First-principles data

1. VAcO4 (P2_1/c): DFT-r2SCAN density 6.34 g/cm³, energy above competing phases -266 meV/atom, cohesive energy 6.56 eV/atom
2. Rb7CuPu8Cl48 (P3): r2SCAN+U density 3.36 g/cm³, energy above competing phases 72 meV/atom
3. La4TlNa3Se8 (R-3m): DFT-r2SCAN density 5.07 g/cm³, energy above competing phases 15 meV/atom, cohesive energy 4.50 eV/atom
4. Al2Zn6Cd3S11 (P31m): r2SCAN+rVV10 density 4.09 g/cm³, energy above competing phases 10 meV/atom, cohesive energy 3.48 eV/atom
5. CrMgO4 (C2/m): r2SCAN+rVV10 density 3.18 g/cm³, energy above competing phases 17 meV/atom, cohesive energy 5.12 eV/atom
6. Zn2Y2S5 (P-4m2): DFT-r2SCAN density 4.09 g/cm³, energy above competing phases 32 meV/atom, cohesive energy 4.62 eV/atom
7. V4FeBi3La5Li3O24 (P1): DFT-HSE06 density 6.81 g/cm³, energy above competing phases 122 meV/atom
8. L12 AlFe3: DFT-r2SCAN density 6.68 g/cm³, energy above competing phases 12 meV/atom, cohesive energy 4.57 eV/atom, states at Fermi level 0.38 per eV per atom; vs experimental value: AlFe3 (Fm-3m): density = 6.72 g/cm³